Calculated properties

Formula  Space group  Theory  Remark  Lowest zone-center optical phonon frequency (negative if imaginary) [1/cm]
RuCoPtSi$_6$  Imm2  PET-OMat-S (machine-learned potential)  doubtful: it relaxed to a cell whose proportions differ from the given one's by over 8%  82.65
LuBiTi$_2$O$_6$  P4/mmm  LDA  -  -116.2